Simulation summary

At the DD-RSH-CAM level, Al₂MgCS₂ (P3̄m1) shows a calculated band gap of 1.4 eV.
According to DFT-HSE06, ordered Ga₀.₇₅Al₀.₂₅N (Pmn2₁) has a calculated band gap of 3.8 eV. Measurements on Ga0.75Al0.25N (alloy, amorphous) find an optical gap of 4.1 eV (film, from transmission cutoff near 300 nm, UV-visible transmission).
At the DFT-r2SCAN level, Al₈Zr₃C₈S₂ (P3̄m1) shows an energy of formation of -0.6 eV/atom.
At the the study of a defect (r2SCAN, against HSE06's band edges) level, the Be(B) defect in SrB₅C₂N₂H₃ (Cm) shows a dopant's formation energy in mid-gap of 0.99 eV.
According to DFT-r2SCAN, Ga2Nb5O10 (Amm2) has a density of 4.67 g/cm³, an energy above competing phases of 195 meV/atom, a cohesive energy of 6.17 eV/atom and a states at Fermi level of 0.14 per eV per atom.
According to r2SCAN+rVV10, RaCN₂ (R3̄m) has a volume of 22 Å³/atom.
At the DFT-r2SCAN level, Sn₃ZrO₈ (Cmmm) shows a bulk modulus of 208 GPa.
At the DFT-r2SCAN level, HgTa₅ (C2/m) shows a net moment of 0.0 μB/atom.
At the DFT-r2SCAN level, the (201) surface of SrCuGa (P213) shows a surface energy of 0.9 J/m2.
According to RPBE, Mg₃Si₂ (201) (P4/mbm) has an adsorption energy of H by RPBE of -0.17 eV.
At the DFT-r2SCAN level, AlLiSi₂N₄ (Pmn2₁) shows a net moment of 0.0 μB/atom.
According to DFT-r2SCAN, CuAu-ordered InAlAs2 (P-4m2) has a volume of 25 Å³/atom.
At the DFT-r2SCAN level, Zn₂Ir₂Sb (012) (Pcca) shows a surface energy of 1.0 J/m2.
According to r2SCAN+rVV10, Al₄Ir₄Ba (P4/nmm) has a density of 10.91 g/cm³, an energy above competing phases of 33 meV/atom, a cohesive energy of 6.16 eV/atom and a states at Fermi level of 0.22 per eV per atom.
According to DFT-r2SCAN, gamma-YPS has a net moment of 0.0 μB/atom.
At the RPBE level, NiScAs (210) (Pnma) shows an adsorption energy of N by RPBE of 0.45 eV.